Calculated properties

Pb4SrS5 (Immm, #71)
functional: PET-OMat-S (machine-learned potential)
G_Hill: 27.29 GPa
E_VRH: 69.11 GPa
maximum phonon frequency at Γ (simulation cell): 225.1 cm⁻¹
isotropic Poisson ratio (VRH): 0.266
longitudinal acoustic velocity (polycrystalline average): 3.617 km s⁻¹
polycrystalline transverse sound velocity: 2.041 km s⁻¹

Sn2MnMg3Br18 (P-1, #2)
functional: MACE-MPA-0 (machine-learned potential)
G_Hill: 11.54 GPa
E_VRH: 28.23 GPa
maximum phonon frequency at Γ (simulation cell): 234.2 cm⁻¹
formation energy referenced to the R-3 phases of MgSnBr6 and MgMnBr6: 3.055 meV atom⁻¹
isotropic Poisson ratio (VRH): 0.223
longitudinal acoustic velocity (polycrystalline average): 2.768 km s⁻¹

V5Cu (P2/m)
functional: PET-OMAD-S (machine-learned potential)
G_Hill: 47.07 GPa
E_VRH: 129.3 GPa
isotropic Poisson ratio (VRH): 0.374
longitudinal acoustic velocity (polycrystalline average): 5.793 km s⁻¹
polycrystalline transverse sound velocity: 2.603 km s⁻¹
θD^el: 374.8 K

YKFr2Br6 (Fm-3m, #225)
functional: DFT-PBEsol
G_Hill: 4.85 GPa
E_VRH: 13.16 GPa
elastic tensor component C11: 37.14 GPa
elastic tensor component C12: 4.34 GPa
elastic tensor component C44: 1.45 GPa

Zn2SnGeAs4 (I-4)
functional: DFT-r2SCAN
G_Hill: 39.86 GPa
E_VRH: 99.69 GPa
maximum phonon frequency at Γ (simulation cell): 260.4 cm⁻¹
formation energy referenced to the I-42d phases of ZnSnAs2 and ZnGeAs2: 6.115 meV atom⁻¹
isotropic Poisson ratio (VRH): 0.251
longitudinal acoustic velocity (polycrystalline average): 4.700 km s⁻¹

Ti3Sc5As8 (Cm, #8)
functional: PET-MAD-S 1.6 (machine-learned potential)
G_Hill: 59.93 GPa
E_VRH: 147.5 GPa
maximum phonon frequency at Γ (simulation cell): 285.8 cm⁻¹
formation energy referenced to the P63/mmc phases of ScAs and TiAs: 38.97 meV atom⁻¹
isotropic Poisson ratio (VRH): 0.231
longitudinal acoustic velocity (polycrystalline average): 5.770 km s⁻¹

In3AlTi6Hf6 (Fmm2, #42)
functional: PET-OMAD-S (machine-learned potential)
G_Hill: 44.23 GPa
E_VRH: 116.6 GPa
maximum phonon frequency at Γ (simulation cell): 292.0 cm⁻¹
formation energy referenced to the Pmm2 phases of Hf3Ti3Al2 and Hf3Ti3In2: 3.158 meV atom⁻¹
isotropic Poisson ratio (VRH): 0.318
longitudinal acoustic velocity (polycrystalline average): 4.204 km s⁻¹

Zr4Ag4Si5Ge3 (I-42m)
functional: PET-OMAD-S (machine-learned potential)
G_Hill: 68.26 GPa
E_VRH: 172.1 GPa
maximum phonon frequency at Γ (simulation cell): 333.9 cm⁻¹
formation energy referenced to the P4/nmm phases of ZrAgGe2 and ZrAgSi2: 9.053 meV atom⁻¹
isotropic Poisson ratio (VRH): 0.261
longitudinal acoustic velocity (polycrystalline average): 5.455 km s⁻¹

Ta12Ir3Rh (Fm-3)
functional: PET-OMat-S (machine-learned potential)
G_Hill: 98.89 GPa
E_VRH: 258.5 GPa
maximum phonon frequency at Γ (simulation cell): 254.7 cm⁻¹
formation energy referenced to the Pm-3n phases of Ta3Ir and Ta3Rh: -0.120 meV atom⁻¹
isotropic Poisson ratio (VRH): 0.307
longitudinal acoustic velocity (polycrystalline average): 4.549 km s⁻¹

ZrS2I2 (P-1)
functional: PET-OMAD-S+D3(BJ) (machine-learned potential)
G_Hill: 13.03 GPa
E_VRH: 32.74 GPa
isotropic Poisson ratio (VRH): 0.256

NbRb3SeSTe2 (Cm, #8)
functional: PET-OMat-S (machine-learned potential)
G_Hill: 5.45 GPa
E_VRH: 14.19 GPa
maximum phonon frequency at Γ (simulation cell): 434.0 cm⁻¹
formation energy referenced to the Fmm2 phases of Rb3NbSe2Te2 and Rb3NbS2Te2: -1.076 meV atom⁻¹
isotropic Poisson ratio (VRH): 0.301
longitudinal acoustic velocity (polycrystalline average): 2.308 km s⁻¹

Pb2AcNaS4 (I-4m2, #119)
functional: SevenNet-l3i5 (machine-learned potential)
G_Hill: 26.00 GPa
E_VRH: 66.15 GPa
elastic tensor component C11: 105.1 GPa
elastic tensor component C12: 19.42 GPa
elastic tensor component C13: 20.02 GPa
elastic tensor component C33: 106.3 GPa

In2SbAsS6Se2 (P1, #1)
functional: PET-OMAD-S (machine-learned potential)
G_Hill: 8.81 GPa
E_VRH: 22.06 GPa
maximum phonon frequency at Γ (simulation cell): 390.6 cm⁻¹
formation energy referenced to the P1 phases of InAsS3Se and InSbS3Se: 2.127 meV atom⁻¹
isotropic Poisson ratio (VRH): 0.252
longitudinal acoustic velocity (polycrystalline average): 2.583 km s⁻¹

Bi2Sb4Se3Te6 (Cm, #8)
functional: PET-MAD-S 1.6+D3(BJ) (machine-learned potential)
G_Hill: 18.42 GPa
E_VRH: 46.15 GPa
isotropic Poisson ratio (VRH): 0.253

Sn4Ni15Sb (P4/mmm, #123)
functional: DFT-PBEsol
G_Hill: 90.42 GPa
E_VRH: 234.4 GPa
elastic tensor component C11: 286.9 GPa
elastic tensor component C12: 143.0 GPa
elastic tensor component C13: 145.1 GPa
elastic tensor component C33: 284.7 GPa

InAl4P3As2 (Imm2)
functional: PET-MAD-S 1.6 (machine-learned potential)
G_Hill: 39.95 GPa
E_VRH: 100.9 GPa
isotropic Poisson ratio (VRH): 0.263
Vickers hardness HV from an empirical formula: 6.032 GPa
longitudinal acoustic velocity (polycrystalline average): 6.005 km s⁻¹
polycrystalline transverse sound velocity: 3.405 km s⁻¹